Calculated properties

r2SCAN shifted to the HSE06 gap run on CuLi₂SiS₄ (Pmn2₁) finished: refractive index at long wavelengths = 2.58, electronic permittivity = 6.65, refractive index at 589 nm = 1.56, birefringence at long wavelengths = 0.466, birefringence at 589 nm = 0.498, onset of direct absorption at 1 per μm = 1.27 eV
r2SCAN meta-GGA run on orthorhombic Sn₂Ni₃ finished: volume = 14.8 Å³ per atom